Calculated properties

Crystal & Space group & Case & Functional & Work function [eV] & experimental value \\
\hline
Ca₂NiCu & R3m, no. 160 & (11-20) surface, 4.0 Å film & r2SCAN & 3.22 & - \\
ZrAu₂Ga & - & thin (110)-oriented layer, about 9 Å thick, with Cu for the outermost Au & PBEsol & 4.44 & - \\
SrB6 & Pm-3m & (110) surface, 14.8 Å film & r2SCAN & 4.88 & SrB6 (Pm-3m): work function = 2.67 eV (thermionic emission) \\
Fe₂Co₂PtNi & P-3m1, no. 164 & (10-10) surface, 14.0 Å film & HSEsol & 4.07 & - \\
Co5NiAl6 & P2/m & (100) surface, 12.0 Å film & r2SCAN+rVV10 & 4.97 & - \\
RhSb & Pnma, no. 62 & (001) surface, 15.8 Å film & HSE06 & 4.71 & - \\
ZrCoSi & P21/m & (010) surface, 7.5 Å film & SG4 & 4.14 & - \\
MgIrCoAl & F-43m & (110) surface, 16.8 Å film & PBEsol & 4.43 & - \\
Ti₄Rh₅Al & P4/mmm, no. 123 & (101) surface, 11.5 Å film & N12 & 3.48 & - \\
Ti₅WRu₆ & Immm, no. 71 & (001) surface, 12.9 Å film & PBEsol & 4.59 & - \\
BaRh₂GeP & I4mm, no. 107 & (100) surface, 6.0 Å film & r2SCAN & 3.38 & - \\
W2RuIr4Cu & P3m1 & (11-20) surface, 4.1 Å film & HSE06 & 4.62 & - \\
CrTi2ZrN4 & R3m & (11-20) surface, 6.1 Å film & PBEsol & 3.39 & - \\
Fe2Ga3 & P-3m1 & (0001) surface, 9.8 Å film & r2SCAN & 4.74 & - \\
nickel & - & (111) surface, 10.0 Å film & PBEsol & 5.21 & work function = 5.22 eV (fcc, single crystal, (111) face, thermionic emission) \\
LaRhPdSbAs & P4/nmm, no. 129 & (100) surface, 17.9 Å film & HSE12 & 4.26 & - \\